DFT results

MgInAlO4 (space group Pnma, #62) by r2SCAN meta-GGA => average volume per atom 11.6 Å3/atom
Sc2Fe3Co (space group P4332, #212) by r2SCAN meta-GGA => average volume per atom 14.5 Å3/atom
Ta3Te5 (space group C2/m, #12) by r2SCAN+rVV10 => average volume per atom 26.4 Å3/atom
Cd3InCr8AsSe3S12 (space group Pm) by r2SCAN meta-GGA => average volume per atom 20.2 Å3/atom